Computed values

Calculations on the (100) surface of PbSn3O8 (space group Cmmm) (10.2 Å film) with DFT-PBEsol yield an ionisation energy of 7.29 eV.
Experiment gives PbS (Fm-3m) an ionisation energy of 5 eV (photoemission threshold). With PW91, we obtain for the (110) surface plane of galena (lead sulfide) (space group Fm-3m) (8.5 Å film) an ionisation energy of 4.69 eV.